Calculated properties

r2SCAN+rVV10 gives isopropoxodimethylaluminium adsorbed on a full inhibitor layer of bis(dimethylamino)dimethylsilane (bound by SiMe2(NMe2)2 → SiC6H17N2* + ½ H2; 1.9 per nm²) on Ru (0001), bare (surface cell area 1.57 nm²) a d(Al_mol···N_inh), shortest of 2.08 Å, a vertical position of the precursor's Al atom relative to the topmost non-hydrogen atom of the unperturbed layer, positive above of 0.6 Å and a Bader charge of the adsorbate of 0.00 e.